First-principles data

According to HSE, TlBr2 [I41/a] has a calculated Eg^dir of 2.52 eV.
At the r2SCAN+U level, monoclinic BaCo2CsO5 [Cm] shows a calculated Eg^dir of 1.57 eV.
According to HSE, tetragonal Bi3O2S3 [I4/mmm] has a calculated Eg^dir of 0.84 eV.
According to HSE, tetragonal AsMgRb [P4/nmm] has a calculated Eg^dir of 1.95 eV.